With r2SCAN+rVV10, we obtain for the band of the Si-O stretch of OH bonded to La and Si (one mode per cell) at the reacting site after the step La-O-H* + Hf(NMe2)4 → La-O-Hf(NMe2)3* + HNMe2 (earlier: LaCp3 binds at O-H and loses Cp as CpH, then H2O replaces the grafted group's Cp with OH, releasing CpH (twice)) on α-cristobalite SiO2(101) with 4.9 single silanols per nm² (1.6 nm² cell) (remark: such values missed their lab check in r2SCAN+rVV10; other bonds also changed, which the equation doesn't show; the product may have lower forms) a vibrational frequency in the harmonic approximation of 869 cm^-1 and a harmonic wavenumber with deuterium substituted for hydrogen of 867 cm^-1.